Compound, Symmetry, Theory, Young's modulus (Y) [GPa]
tetragonal Cd₃Sr₅Sb₃F₇, No. 129, r²SCAN+rVV10, 76